Calculated properties

Calculations on an O atom (neighbours Ga at 1.88 Å (which has 3 O), Ga at 1.93 Å (5 O), Ga at 1.98 Å (5 O), Ga at 2.27 Å (5 O); 2.89 Å from the defect) at interstitial H (charge -1; as H on metal; nearest metals Ga at 1.5 Å, Ga at 2.9 Å, Ga at 2.9 Å, Ga at 3.0 Å and Ga at 3.0 Å) in amorphous Ga$_{2}$O$_{3}$ with r2SCAN meta-GGA (remark: such values missed their lab check; a learned potential made the glass; usually not the lowest form at this charge; includes a lasting rearrangement of the glass) yield a ¹⁷O quadrupolar coupling constant C_Q of 3.25 MHz and a η$_{Q}$ of 0.38.
Calculations on missing O atom with S added, near the boundary of amorphous HfO$_{2}$ on amorphous InGaZn$_{4}$O$_{7}$ (0.2 Å into the amorphous HfO2 from interface 1) with TASK (remark: one site in one model; shallow levels aren't counted; includes a wider rearrangement of the stack) yield a stable defect charge at E$_{F}$ − E$_{V}$ = 0, with E$_{V}$ that of a-InGaZn$_{4}$O$_{7}$ of 4 e and a stable charge state at the CBM of amorphous InGaZn$_{4}$O$_{7}$ of 0.00 e.